{"compound": "H2* splitting into 2 H* on Rh(111) precovered with 1.9 hfac per nm²", "system": "1.57 nm² cell, hfac: hexafluoroacetylacetonate", "method": "harmonic transition-state theory on optB88-vdW//rev-vdW-DF2", "remark": "the same calculation in rev-vdW-DF2 missed its lab check on clean surfaces' barriers", "log10 of the reverse rate constant in s⁻¹ at 300 °C, per site at unit coverages": 9.8, "log10 γ (reaction probability per gas-phase collision with the surface, no blocking by the layer, 300 °C)": 0.0}
{"compound": "SiH2I2* dissociating to SiHI2* + H* on Ni/Si-terminated NiSi(111) at 1.9 Me-amd/nm²", "system": "1.54 nm² cell, Me-amd: N,N'-dimethylacetamidinate", "method": "harmonic transition-state theory on RPBE//rev-vdW-DF2", "remark": "the layer rearranges into a higher form than its reference, and a lower one may exist; the search may have missed a lower arrangement of the layer; getting through the layer probably has a higher barrier; only an estimate, as no saddle converged", "log10 of the reverse rate constant in s⁻¹ at 300 °C, per site at unit coverages": -3.9, "log10 γ (reaction probability per gas-phase collision with the surface, no blocking by the layer, 300 °C)": -12.4}